Task: estimate the DFT-PBEsol result for Ge diffusion in bulk fcc Rh (remark: the same calculation in r2SCAN missed its lab check).
Answer: activation energy including any defect formation 3.45 eV